Calculated properties

| Formula | Symmetry | System | Functional | Result |
|---|---|---|---|---|
| B1 scandium monosulphide | - | spin-orbit: if heavy | r2SCAN | α²F-weighted log-average phonon energy from r2SCAN, including any correction for SOC 16.2 meV; clean-limit λL (r2SCAN, SOC-corrected where applicable) 40 nm; clean-limit coherence length 66 nm; r2SCAN Fermi-surface spread of the superconducting gap Δk, including any spin-orbit correction 54 %; electron–phonon coupling constant times mean square phonon energy (r2SCAN, including any spin–orbit correction) 324 meV² |
| Al4NiRu3 | No. 229 | spin-orbit: if heavy | r2SCAN | α²F-weighted log-average phonon energy from r2SCAN, including any correction for SOC 22.7 meV; λ × mean-squared phonon energy 107 meV² |
| ZrGe | Cmcm | spin-orbit: if heavy | r2SCAN | α²F-weighted log-average phonon energy from r2SCAN, including any correction for SOC 17.9 meV; λ × mean-squared phonon energy 106.4 meV² |
| La2Rh | Pnma | spin-orbit: if heavy | r2SCAN | α²F-weighted log-average phonon energy from r2SCAN, including any correction for SOC 7.2 meV; clean-limit λL (r2SCAN, SOC-corrected where applicable) 91 nm; coherence length ξ of the defect-free superconductor from r2SCAN, with any correction for spin-orbit interaction 106 nm; r2SCAN Fermi-surface spread of the superconducting gap Δk, including any spin-orbit correction 24 %; electron–phonon coupling constant times mean square phonon energy (r2SCAN, including any spin–orbit correction) 61 meV² |
| C2NbZr | No. 12 | spin-orbit: if heavy | r2SCAN | α²F-weighted log-average phonon energy from r2SCAN, including any correction for SOC 31.5 meV; intrinsic London penetration depth 48 nm; coherence length ξ of the defect-free superconductor from r2SCAN, with any correction for spin-orbit interaction 99 nm; r2SCAN Fermi-surface spread of the superconducting gap Δk, including any spin-orbit correction 24 %; electron–phonon coupling constant times mean square phonon energy (r2SCAN, including any spin–orbit correction) 1197 meV² |
| Al3Ti2Zn3 | No. 99 | spin-orbit: if heavy | r2SCAN | α²F-weighted log-average phonon energy from r2SCAN, including any correction for SOC 25.7 meV; electron–phonon coupling constant times mean square phonon energy (r2SCAN, including any spin–orbit correction) 139 meV² |
| Sc4S3 | R-3m | spin-orbit: if heavy | r2SCAN | α²F-weighted log-average phonon energy from r2SCAN, including any correction for SOC 19.2 meV; clean-limit λL (r2SCAN, SOC-corrected where applicable) 93 nm; coherence length ξ of the defect-free superconductor from r2SCAN, with any correction for spin-orbit interaction 2009 nm; electron–phonon coupling constant times mean square phonon energy (r2SCAN, including any spin–orbit correction) 196 meV²; superconducting thermodynamic critical field Bc at T = 0 K 1 mT |
| Ti3Cu2 | P4/nmm | spin-orbit: if heavy | r2SCAN | α²F-weighted log-average phonon energy from r2SCAN, including any correction for SOC 16.1 meV; electron–phonon coupling constant times mean square phonon energy (r2SCAN, including any spin–orbit correction) 146 meV² |
| BaCd4Ge2 | No. 136 | spin-orbit: if heavy | r2SCAN | α²F-weighted log-average phonon energy from r2SCAN, including any correction for SOC 7.4 meV; clean-limit λL (r2SCAN, SOC-corrected where applicable) 72 nm; coherence length ξ of the defect-free superconductor from r2SCAN, with any correction for spin-orbit interaction 129 nm; r2SCAN Fermi-surface spread of the superconducting gap Δk, including any spin-orbit correction 29 %; electron–phonon coupling constant times mean square phonon energy (r2SCAN, including any spin–orbit correction) 83 meV² |
| Al3LiSc4 | No. 229 | spin-orbit: if heavy | r2SCAN | α²F-weighted log-average phonon energy from r2SCAN, including any correction for SOC 22.1 meV; electron–phonon coupling constant times mean square phonon energy (r2SCAN, including any spin–orbit correction) 176 meV² |
| N5Sc4Ti | No. 166 | spin-orbit: if heavy | r2SCAN | α²F-weighted log-average phonon energy from r2SCAN, including any correction for SOC 38.0 meV; clean-limit λL (r2SCAN, SOC-corrected where applicable) 71 nm; coherence length ξ of the defect-free superconductor from r2SCAN, with any correction for spin-orbit interaction 1740 nm; electron–phonon coupling constant times mean square phonon energy (r2SCAN, including any spin–orbit correction) 766 meV² |
| Sr2CaRh | Pnma | spin-orbit: if heavy | r2SCAN | α²F-weighted log-average phonon energy from r2SCAN, including any correction for SOC 8.3 meV; λ × mean-squared phonon energy 16.8 meV² |
| ordered Rb0.25Na0.75Ag2 | No. 156 | spin-orbit: if heavy | r2SCAN | α²F-weighted log-average phonon energy from r2SCAN, including any correction for SOC 8.8 meV; λ × mean-squared phonon energy 25.9 meV² |
| antiperovskite InLa3O | - | spin-orbit: if heavy | r2SCAN | α²F-weighted log-average phonon energy from r2SCAN, including any correction for SOC 13.1 meV; electron–phonon coupling constant times mean square phonon energy (r2SCAN, including any spin–orbit correction) 102 meV² |
| MgTi4N5 | C2/m | spin-orbit: if heavy | r2SCAN | α²F-weighted log-average phonon energy from r2SCAN, including any correction for SOC 33.5 meV; clean-limit λL (r2SCAN, SOC-corrected where applicable) 55 nm; coherence length ξ of the defect-free superconductor from r2SCAN, with any correction for spin-orbit interaction 34 nm; r2SCAN Fermi-surface spread of the superconducting gap Δk, including any spin-orbit correction 38 %; electron–phonon coupling constant times mean square phonon energy (r2SCAN, including any spin–orbit correction) 1270 meV² |
| Al2B2RuTc2 | No. 65 | spin-orbit: if heavy | r2SCAN | α²F-weighted log-average phonon energy from r2SCAN, including any correction for SOC 27.0 meV; clean-limit λL (r2SCAN, SOC-corrected where applicable) 57 nm; coherence length ξ of the defect-free superconductor from r2SCAN, with any correction for spin-orbit interaction 3806 nm; electron–phonon coupling constant times mean square phonon energy (r2SCAN, including any spin–orbit correction) 392 meV²; Jd (clean limit) 0.83 MA/cm² |
| Ca2LaRh | No. 62 | spin-orbit: if heavy | r2SCAN | α²F-weighted log-average phonon energy from r2SCAN, including any correction for SOC 7.2 meV; λ × mean-squared phonon energy 27.1 meV² |
| C2Nb2Zr | No. 166 | spin-orbit: if heavy | r2SCAN | α²F-weighted log-average phonon energy from r2SCAN, including any correction for SOC 32.2 meV; electron–phonon coupling constant times mean square phonon energy (r2SCAN, including any spin–orbit correction) 500 meV²; superconducting thermodynamic critical field Bc at T = 0 K 0 mT |
| Cu2GaZr | No. 225 | spin-orbit: if heavy | r2SCAN | α²F-weighted log-average phonon energy from r2SCAN, including any correction for SOC 9.9 meV; clean-limit λL (r2SCAN, SOC-corrected where applicable) 43 nm; coherence length ξ of the defect-free superconductor from r2SCAN, with any correction for spin-orbit interaction 1189 nm; electron–phonon coupling constant times mean square phonon energy (r2SCAN, including any spin–orbit correction) 90 meV² |
| C3Nb2Zr | No. 164 | spin-orbit: if heavy | r2SCAN | α²F-weighted log-average phonon energy from r2SCAN, including any correction for SOC 29.0 meV; clean-limit λL (r2SCAN, SOC-corrected where applicable) 48 nm; coherence length ξ of the defect-free superconductor from r2SCAN, with any correction for spin-orbit interaction 66 nm; r2SCAN Fermi-surface spread of the superconducting gap Δk, including any spin-orbit correction 20 %; electron–phonon coupling constant times mean square phonon energy (r2SCAN, including any spin–orbit correction) 1233 meV² |
| CaN3Ti2 | No. 164 | spin-orbit: if heavy | r2SCAN | α²F-weighted log-average phonon energy from r2SCAN, including any correction for SOC 29.0 meV; clean-limit λL (r2SCAN, SOC-corrected where applicable) 68 nm; coherence length ξ of the defect-free superconductor from r2SCAN, with any correction for spin-orbit interaction 30 nm; r2SCAN Fermi-surface spread of the superconducting gap Δk, including any spin-orbit correction 22 %; electron–phonon coupling constant times mean square phonon energy (r2SCAN, including any spin–orbit correction) 1086 meV²; Jd (clean limit) 72.5 MA/cm² |
| Si3Sr2Zn | No. 44 | spin-orbit: if heavy | r2SCAN | α²F-weighted log-average phonon energy from r2SCAN, including any correction for SOC 17.7 meV; clean-limit λL (r2SCAN, SOC-corrected where applicable) 62 nm; coherence length ξ of the defect-free superconductor from r2SCAN, with any correction for spin-orbit interaction 287 nm; r2SCAN Fermi-surface spread of the superconducting gap Δk, including any spin-orbit correction 66 %; electron–phonon coupling constant times mean square phonon energy (r2SCAN, including any spin–orbit correction) 280 meV² |
| N3Sc2Ti | No. 164 | spin-orbit: if heavy | r2SCAN | α²F-weighted log-average phonon energy from r2SCAN, including any correction for SOC 39.9 meV; clean-limit λL (r2SCAN, SOC-corrected where applicable) 53 nm; coherence length ξ of the defect-free superconductor from r2SCAN, with any correction for spin-orbit interaction 1659 nm; electron–phonon coupling constant times mean square phonon energy (r2SCAN, including any spin–orbit correction) 821 meV² |
| C3Nb2Ti2 | No. 166 | spin-orbit: if heavy | r2SCAN | α²F-weighted log-average phonon energy from r2SCAN, including any correction for SOC 36.2 meV; electron–phonon coupling constant times mean square phonon energy (r2SCAN, including any spin–orbit correction) 631 meV²; superconducting thermodynamic critical field Bc at T = 0 K 0 mT |